{"compound": "PtRh8", "system": "(110) film, parent-cubic {100} orientation, with a thickness of about 11 Å", "method": "HSE06 hybrid DFT", "density of states within about 0.2 eV of the Fermi level [states/eV per atom]": 0.925}
{"compound": "ordered Fr2KI1.5Cl1.5", "space_group": "P-3m1, no. 164", "method": "PET-MAD-S 1.6 (machine-learned potential)", "bulk modulus [GPa]": 13}
{"compound": "PdMgCa", "space_group": "Pnma, no. 62", "system": "(010) surface plane, 8.6 Å thick film", "method": "r2SCAN+SOC", "remark": "doubtful", "density of states within about 0.2 eV of the Fermi level [states/eV per atom]": 0.454}
{"compound": "CoMnVSi", "space_group": "F-43m, no. 216", "method": "PET-OMat-S (machine-learned potential)", "bulk modulus [GPa]": 217}
{"compound": "Al2ScTe4", "space_group": "Imma, no. 74", "method": "DFT (PBEsol)", "volume [Å³/atom]": 28.5}
{"compound": "Zr2PdAl", "space_group": "P4/mmm", "system": "(110) surface, 8.5 Å film", "method": "r2SCAN+D3(BJ)", "density of states within about 0.2 eV of the Fermi level [states/eV per atom]": 0.948}
{"compound": "Sr2IrBiO6", "space_group": "P-1", "method": "DFT (PBEsol)", "remark": "not the ground state", "density [g/cm³]": 7.921, "mean distance to the nearest neighbour [Å]": 2.107, "lattice constant a [Å]": 5.670, "lattice constant b [Å]": 5.779, "lattice constant c [Å]": 5.887, "mean distance from Sr to its 12 nearest neighbours [Å]": 2.944}
{"compound": "Al5As4P", "space_group": "I-4", "method": "r2SCAN meta-GGA", "hole mass (harmonic mean over directions) [m_e]": 0.287}
{"compound": "Zn2SeTe", "space_group": "Cm", "system": "neutral Li interstitial, 36-atom cell, from the pure elements", "method": "HSE06 hybrid DFT", "remark": "doubtful: it includes the strain energy of another functional's geometry", "defect formation energy [eV]": 0.91}
{"compound": "Sn4SeS3C4N4F4", "space_group": "Pm, no. 6", "method": "r2SCAN+rVV10", "mean distance from S to its nearest neighbour [Å]": 1.611, "mean distance from Se to its nearest neighbour [Å]": 1.775}
{"compound": "ZnSn2O3", "space_group": "Pmn2_1, no. 31", "system": "sheet, number of layers: 1", "method": "HSE06+D3(BJ)", "electron affinity [eV]": 2.73}
{"compound": "ordered Ga0.25Al0.75N", "space_group": "Cc, no. 9", "method": "r2SCAN meta-GGA", "lattice constant a [Å]": 10.78, "lattice constant b [Å]": 6.223, "lattice constant c [Å]": 5.392}
{"compound": "Al3NiRhIrZr3", "space_group": "P3, no. 143", "system": "neutral Al_{Zr}, cell size N_atoms = 27", "method": "DFT (PBEsol)", "density of states within about 0.4 eV of the Fermi level [states/eV per atom]": 0.547}
{"compound": "Mg2LaZn2", "system": "(100) film, about 9 Å thick (on the ordered crystal's own axes), with Ce for the outermost La", "method": "DFT-LDA", "density of states within about 0.2 eV of the Fermi level [states/eV per atom]": 1.812, "spin polarisation near the Fermi level [%]": 55.19, "largest spin moment on one atom [μB]": 0.941}
{"compound": "alpha-AuTi", "system": "Sc_{Au}, substitution level 1/16", "method": "DFT (PBEsol)", "substitution energy [eV]": 1.04}
{"compound": "V2RhC", "space_group": "P63/mmc", "system": "(11-20) surface, 4.2 Å film", "method": "HSE06 hybrid DFT", "theoretical band gap [eV]": 0.00}
{"compound": "Rb2NaRhBr6", "system": "(10-10) film, about 13 Å thick (on the ordered crystal's own axes)", "method": "r2SCAN meta-GGA", "electron affinity [eV]": 3.68}
{"compound": "Ga4Pt3RuY2", "space_group": "P-4m2, no. 115", "system": "neutral Y_{i}, 30-atom supercell, referenced to the pure elements", "method": "r2SCAN meta-GGA", "remark": "doubtful: it includes the strain energy of another functional's geometry", "defect formation energy [eV]": 3.43}
{"compound": "CoNbSi", "space_group": "P4/nmm, no. 129", "system": "(001) surface plane, 18.5 Å thick film", "method": "vdW-DF-cx", "work function [eV]": 3.54}
{"compound": "eulytite (bismuth orthosilicate)", "system": "Cd_{Bi}, substitution level 1/8", "method": "r2SCAN+D3(BJ)", "substitution energy [eV]": 2.38}
{"compound": "Mo8IrRuPt4Ni2", "space_group": "Imm2", "method": "DFT (PBEsol)", "energy of formation [eV/atom]": -0.11}
{"compound": "CsF2", "space_group": "I4/mmm", "system": "(001) surface, 14.2 Å film", "method": "DFT (PBEsol)", "surface energy [J/m2]": 0.07}
{"compound": "VHf3C4", "space_group": "Pm-3m, no. 221", "system": "neutral Vac_{V}, 32-atom supercell, referenced to the pure elements", "method": "DFT (PBEsol)", "defect formation energy [eV]": 5.56}
{"compound": "AlAg6Mg5", "space_group": "C2/m, no. 12", "system": "neutral V_{Mg} (site 1 of 3), cell size N_atoms = 24", "method": "DFT-LDA", "density of states within about 0.4 eV of the Fermi level [states/eV per atom]": 0.275}
{"compound": "ordered Hf0.25Zr0.75Se2", "space_group": "R-3m, no. 166", "system": "neutral Hf_{Zr}, 24-atom supercell, referenced to the pure elements", "method": "rVV10", "defect formation energy [eV]": 0.11}
{"compound": "Cs2SbOF5", "space_group": "I4mm, no. 107", "method": "DFT (PBEsol)", "lowest optical phonon at the zone centre (negative if imaginary) [cm⁻¹]": 28.02}
{"compound": "TiRu2NiAlSi", "space_group": "I4mm", "method": "BEEF-vdW", "theoretical band gap [eV]": 0.00}
{"compound": "ullmannite (nickel antimonide sulfide)", "system": "(001) surface plane, 8.8 Å thick film", "method": "PET-OMat-S (machine-learned potential)", "surface energy [J/m2]": 0.40}
{"compound": "Cr3WHf2", "space_group": "R-3m, no. 166", "system": "Zr_{Hf}, dopant: Zr, 6.25%", "method": "DFT (PBEsol)", "density of states within about 0.4 eV of the Fermi level [states/eV per atom]": 0.681}
{"compound": "Ir4Fe11Mn", "space_group": "Pm-3m, no. 221", "method": "DFT (PBEsol)", "net moment [μB/atom]": 2.18}
{"compound": "MoVTi2C4", "space_group": "R3m, no. 160", "system": "Hf_{Ti} (site 1 of 2), substitution level 1/8", "method": "SevenNet-0 (machine-learned potential)", "remark": "doubtful: the cells may differ in a second way, such as a distortion that only some of them made, so their differences needn't come from the stated change", "substitution energy [eV]": 0.00}
{"compound": "BiSe2", "space_group": "P-1", "system": "Si substituting for Bi, 1 in 12", "method": "rVV10", "lattice constant a [Å]": 4.209, "lattice constant b [Å]": 5.851, "lattice constant c [Å]": 7.797, "mean distance from the doped site to its 7 nearest neighbours [Å]": 2.856, "change in volume per atom [%]": -2.319}